Within HSE06 hybrid DFT, Pd on Zn's site in wurtzite ZnO (P63mc) (with the pure elements as reservoirs) (remark: a hybrid suits this metal reservoir poorly; not checked against measurements) is found to have an E_form (EF at midgap) of 4.21 eV, a most stable charge state with the Fermi level at midgap of 0.00 e, a formation energy at the VBM for charge state +1 of 3.00 eV, a formation energy at the VBM for charge state 0 of 4.21 eV and a formation energy at the VBM for charge state -1 of 6.66 eV.